First-principles data

| Compound | Space group | Functional | Result |
|---|---|---|---|
| Pt4AgB | C2/c | r²SCAN | Pt 5d partial density of states at the Fermi level per eV per Pt atom 0.37; Ag 4d partial density of states at the Fermi level per eV per Ag atom 0.065; B 2p partial density of states at the Fermi level per eV per B atom 0.16 |
| Ta3Cu | Cmmm | r²SCAN | Ta 5d partial density of states at the Fermi level per eV per Ta atom 0.87; Cu 3d partial density of states at the Fermi level per eV per Cu atom 0.13 |
| VPd9In2 | P4/mmm | r²SCAN | V 3d partial density of states at the Fermi level per eV per V atom 1.62; Pd 4d partial density of states at the Fermi level per eV per Pd atom 0.52; In 5s partial density of states at the Fermi level per eV per In atom 0.13; In 5p partial density of states at the Fermi level per eV per In atom 0.13 |
| Ni6Ge2B | P-62m | r²SCAN | Ni 3d partial density of states at the Fermi level per eV per Ni atom 0.51; Ge 4s partial density of states at the Fermi level per eV per Ge atom 0.065; Ge 4p partial density of states at the Fermi level per eV per Ge atom 0.27; B 2p partial density of states at the Fermi level per eV per B atom 0.24 |
| CaAg4Au | F-43m | r²SCAN | Ca 3d partial density of states at the Fermi level per eV per Ca atom 0.33; Ag 4d partial density of states at the Fermi level per eV per Ag atom 0.052; Au 5d partial density of states at the Fermi level per eV per Au atom 0.038 |
| YRh3Si7 | R-3c | r²SCAN | Y 4d partial density of states at the Fermi level per eV per Y atom 0.089; Rh 4d partial density of states at the Fermi level per eV per Rh atom 0.11; Si 3p partial density of states at the Fermi level per eV per Si atom 0.083 |
| BaGa4Sn12 | Im-3 | r²SCAN | Ba 5d partial density of states at the Fermi level per eV per Ba atom 0.22; Ga 4s partial density of states at the Fermi level per eV per Ga atom 0.058; Ga 4p partial density of states at the Fermi level per eV per Ga atom 0.19; Sn 5s partial density of states at the Fermi level per eV per Sn atom 0.082; Sn 5p partial density of states at the Fermi level per eV per Sn atom 0.46 |
| Nb12IrAu3 | Pmmm | r²SCAN | Nb 4d partial density of states at the Fermi level per eV per Nb atom 1.41; Ir 5d partial density of states at the Fermi level per eV per Ir atom 0.42; Au 5d partial density of states at the Fermi level per eV per Au atom 0.31 |
| Pd2Cu5Ag2 | C2/m | r²SCAN | Pd 4d partial density of states at the Fermi level per eV per Pd atom 0.23; Cu 3d partial density of states at the Fermi level per eV per Cu atom 0.097; Ag 4d partial density of states at the Fermi level per eV per Ag atom 0.048 |
| Ti2Ni2In | P42/mnm | r²SCAN | Ti 3d partial density of states at the Fermi level per eV per Ti atom 0.87; Ni 3d partial density of states at the Fermi level per eV per Ni atom 0.33; In 5s partial density of states at the Fermi level per eV per In atom 0.020; In 5p partial density of states at the Fermi level per eV per In atom 0.30 |
| Y3PdZn3Ge2 | P-62m | r²SCAN | Y 4d partial density of states at the Fermi level per eV per Y atom 0.63; Pd 4d partial density of states at the Fermi level per eV per Pd atom 0.097; Zn 3d partial density of states at the Fermi level per eV per Zn atom 0.009; Ge 4s partial density of states at the Fermi level per eV per Ge atom 0.006; Ge 4p partial density of states at the Fermi level per eV per Ge atom 0.17 |
| Bi2MnRuO8 | Cmmm | r²SCAN+U | Bi 6s partial density of states at the Fermi level per eV per Bi atom 0.15; Bi 6p partial density of states at the Fermi level per eV per Bi atom 0.013; Mn 3d partial density of states at the Fermi level per eV per Mn atom 0.12; Ru 4d partial density of states at the Fermi level per eV per Ru atom 0.42; O 2p partial density of states at the Fermi level per eV per O atom 0.11 |
| MgZr3Al | Cmcm | r²SCAN | Zr 4d partial density of states at the Fermi level per eV per Zr atom 0.92; Al 3p partial density of states at the Fermi level per eV per Al atom 0.33 |
| SrScCu2 | P4/mmm | r²SCAN | Sr 4d partial density of states at the Fermi level per eV per Sr atom 1.10; Sc 3d partial density of states at the Fermi level per eV per Sc atom 1.21; Cu 3d partial density of states at the Fermi level per eV per Cu atom 0.11 |
| PaBe13 | Fm-3c | r²SCAN | Pa 6d partial density of states at the Fermi level per eV per Pa atom 0.40; Pa 5f partial density of states at the Fermi level per eV per Pa atom 2.12 |
| Fe14GaAl | Cmmm | r²SCAN | Fe 3d partial density of states at the Fermi level per eV per Fe atom 0.51; Ga 4s partial density of states at the Fermi level per eV per Ga atom 0.041; Ga 4p partial density of states at the Fermi level per eV per Ga atom 0.24; Al 3p partial density of states at the Fermi level per eV per Al atom 0.21 |